Simulation summary

Crystal & Space group & Functional & Remark & Bulk modulus [GPa] \\
\hline
tetragonal Mo$_2$AlSb$_3$ & P$\bar{4}$m2, No. 115 & MACE-MPA-0 (machine-learned potential) & doubtful: the cell is unstable against strain in DFT & 139 \\
rhombohedral Ag$_2$TlBiCl$_6$ & R3, No. 146 & DFT (PBEsol) & - & 29 \\
monoclinic CoAlSi & P2$_1$/m, No. 11 & DFT (PBEsol) & - & 153 \\
trigonal Na$_3$IF$_2$ & P$\bar{3}$m1, No. 164 & PET-MAD-S 1.6 (machine-learned potential) & - & 31 \\
hexagonal HfCu$_2$Al & P6$_3$/mmc, No. 194 & DFT (PBEsol) & - & 147 \\
MgHgSn2As4 & I-4 & DFT (PBEsol) & - & 53 \\
RbZnP & P63/mmc & PET-OMat-S (machine-learned potential) & - & 35 \\
monoclinic GeSnTeSe & Cm, No. 8 & SevenNet-0 (machine-learned potential) & doubtful: it relaxed to a cell whose proportions differ from the given one's by over 8% & 21 \\
monoclinic PbCdBr$_2$I$_2$ & C2/m, No. 12 & PET-OMat-S+D3(BJ) (machine-learned potential) & - & 15 \\
orthorhombic In$_4$GaP$_4$As & Imm2, No. 44 & GFN1-xTB (tight binding) & - & 67 \\
rhombohedral YAl$_3$ & R$\bar{3}$m, No. 166 & PET-OMAD-S (machine-learned potential) & - & 80 \\
triclinic Cs$_2$KLa$_3$Te$_5$Se & P1, No. 1 & DFT (PBEsol) & - & 27 \\